- CaCd2P2 in P-3m1, (11-20) surface, 4.3 Å film: PBE+D3 conduction band minimum below the vacuum level 3.2 eV
- CaFe2PAs in I4mm, (100) surface, 7.7 Å film: DFT-LDA (remark: doubtful) computed bandgap 0.0 eV
- Nb2WVO8 in Cmm2: hybrid DFT (HSE06) (remark: not the ground state) magnetization M 0.2 μ_B/atom
- GST124 in R$\bar{3}$m, #166, V$_{\mathrm{Sb}}$ (q = 0) defect, 28-atom cell: DFT (PBE) N(E) within ~0.4 eV of E$_{F}$ 0.505 states/eV per atom
- stishovite (silica) in P4$_{2}$/mnm, #136, (110) surface, 11.9 Å film: HSE06@PBE VBM depth below vacuum 9.3 eV; vs experiment: SiO2 (amorphous): ionisation energy = 9.4 eV
- Sb4S3Te3 in C2/m, (010) surface, 4.1 Å film: DFT (r2SCAN) computed smallest direct gap 1.560 eV
- ordered Sn$_{0.5}$Si$_{0.5}$O$_{2}$ in Cmmm, #65, (010) surface, 9.7 Å film: DFT (r2SCAN) VBM depth below vacuum 7.3 eV
- gallium(II) sulfide in R$\bar{3}$m, #166, two-dimensional crystal, 2 layers: HSE06@PBE VBM depth below vacuum 6.4 eV; vs experiment: GaS (P63/mmc): ionisation energy = 6.5 eV
- Ge$_{7}$Si$_{5}$ in P1, #1, H$_{\mathrm{i}}$ (q = 0) defect, 24-atom cell, Si-rich: MACE-MPA-0 (machine-learned potential) energy of formation 1.0 eV
- sphalerite-type cadmium selenide, (110) surface, 4.3 Å film: HSE06@PBE conduction band minimum below the vacuum level 3.6 eV; vs experiment: CdSe (hexagonal, P63mc): electron affinity = 4.95 eV
- Sn2SSe3 in P21/m: r2SCAN+D3(BJ) formation energy per atom -0.5 eV atom⁻¹
- ordered Si$_{0.5}$Ge$_{0.5}$ in R$\bar{3}$m, #166: PET-OMat-S (machine-learned potential) formation energy per atom 0.0 eV atom⁻¹
- WSiC2 in P3m1: DFT (PBE) unit-cell edge length a 3.113 angstrom, cell parameter along the c axis 5.619 angstrom, density ρ 8.309 g/cm3, mean nearest-neighbour (NN) spacing 1.944 angstrom, minimum atomic pair distance r$_{min}$ 1.890 angstrom
- Zr2AlN in P63/mmc: DFT (PBE) N(E) within ~0.4 eV of E$_{F}$ 0.377 states/eV per atom
- BiIr2NbS8, sheet: PBE0 computed widest gap in the density of states around E$_{F}$ 1.589 eV, computed gap between the highest occupied and lowest unoccupied levels 1.589 eV
- MgLaGa in P31m, #157: vdW-DF2 N(E) within ~0.4 eV of E$_{F}$ 0.532 states/eV per atom
- gallium bismuthide, (110) surface slab, about 11 Å thick, with As for the outermost Bi: DFT (PBEsol) mean nearest-neighbour (NN) spacing 2.592 angstrom, thickness between the outermost atoms 8.745 angstrom, d$_{NN}$ between a substituted site and the rest of the film 2.452 angstrom
- TaWMo in Fmm2, #42, (110) surface, 5.3 Å film: RPBE N(E) within ~0.2 eV of E$_{F}$ 1.077 states/eV per atom
- ordered Ca$_{2}$Si$_{0.5}$Ge$_{0.5}$ in P4/mmm, #123, As$_{\mathrm{Ge}}$ defect, 1 in 4: DFT (PBEsol) substitution energy -1.2 eV
- gold in Fm$\bar{3}$m, #225, (311) surface, 8.6 Å film: r2SCAN+D4 E$_{vac}$ − E$_{F}$ 5.0 eV; vs experiment: Au (Fm-3m): work function = 5.3 eV
- β-silicon nitride, (0001) surface, 4.4 Å film: DFT (PBEsol) VBM depth below vacuum 5.9 eV
- NbSiC$_{2}$ in R3m, #160, (11$\bar{2}$0) surface, 6.4 Å film: DFT (PBE) (remark: doubtful: the gap is so narrow that the bands may be crossed or inverted) computed smallest direct gap 0.254 eV
- tin diselenide in I$\bar{4}$2d, #122, (110) surface, 13.4 Å film: PW91 conduction band minimum below the vacuum level 5.0 eV; vs experiment: SnSe2 (P-3m1): electron affinity = 5.18 eV (n-type)
- nickel gallium sulfide in P$\bar{3}$m1, #164: rev-vdW-DF2 formation energy per atom -0.6 eV atom⁻¹
- Nb$_{2}$CN in R$\bar{3}$m, #166, (11$\bar{2}$0) surface, 4.7 Å film: DFT (PBEsol) mean nearest-neighbour (NN) spacing 2.133 angstrom, separation of the film's two opposite outermost atomic planes 3.167 angstrom, minimum atomic pair distance r$_{min}$ 2.072 angstrom
- ordered Al$_{1.5}$Ga$_{0.5}$O$_{3}$ in R3, #146, Mo$_{\mathrm{Al}}$ defect (site 3 of 3), 1 in 12: DFT (PBEsol) unit-cell edge length a 4.871 angstrom, cell parameter along the c axis 13.24 angstrom, avg. dopant–NN distance (6 neighbors) 2.070 angstrom, atomic volume change ΔΩ/Ω$_{0}$ 2.550 %
- ordered Ga$_{0.25}$Al$_{0.75}$As in P$\bar{3}$m1, #164, (11$\bar{2}$0) surface, 9.3 Å film: DFT (PBE) E$_{vac}$ − E$_{F}$ 5.1 eV
- ScGa3O6 in Cm, neutral O vacancy (next to 3 Ga), 30-atom cell, from the pure elements: DFT (PBE) energy of formation 4.0 eV
- TiZr$_{2}$N$_{3}$ in P$\bar{3}$m1, #164, V$_{\mathrm{Ti}}$ (q = 0) defect, 24-atom cell, from the pure elements: DFT (PBE) energy of formation 3.3 eV
- PdAu, (001) surface slab, about 12 Å thick ({111} on the underlying cubic axes), with Ni for the outermost Pd: DFT (PBEsol) mean nearest-neighbour (NN) spacing 2.674 angstrom, thickness between the outermost atoms 9.174 angstrom, d$_{NN}$ between a substituted site and the rest of the film 2.599 angstrom
- MoVS$_{2}$Se$_{2}$ in P3m1, #156, As$_{\mathrm{Se}}$ defect (next to 3 Mo), 1 in 8: SevenNet-l3i5 (machine-learned potential) (remark: doubtful: it includes the strain energy of another functional's geometry) substitution energy 0.9 eV
- ordered Mg$_{1.5}$Zn$_{0.5}$Sn$_{0.5}$Si$_{0.5}$O$_{4}$ in R3m, #160: DFT (PBEsol) electron effective mass m* 0.30 m₀